Computed values

We ran rev-vdW-DF2 on the reaction Zr(CH3O)(MeCp)* → Zr(CH3O)* + (MeCp)* on Al-terminated D023-ZrAl3(110) (remark: DFT didn't follow the whole path; the saddle is mainly another motion than the bond's breaking) and found that its d$_{TS}$(Zr-C), breaking bond is 3.66 Å, its absolute value of the transition-state imaginary frequency, frozen slab is 39 cm⁻¹, its transition-state net Bader charge of the adsorbate is 0.02 e and its ZPVE correction to the forward barrier height is -0.07 eV.

When the reaction Zr(MeCp)2* + H* → Zr(MeCp)* + MeCpH* on Si-terminated ZrSi2(021) (axes c < a < b) (MeCpH: 1-methylcyclopentadiene) is calculated with rev-vdW-DF2 (remark: the saddle is only one stage's, and another may be higher; DFT didn't follow the whole path), the d$_{TS}$(Zr-C), breaking bond is 2.58 Å, the transition-state C–H distance for the bond being formed is 1.40 Å, the absolute value of the transition-state imaginary frequency, frozen slab is 1030 cm⁻¹, the transition-state net Bader charge of the adsorbate is 0.68 e and the ZPVE correction to the forward barrier height is -0.10 eV.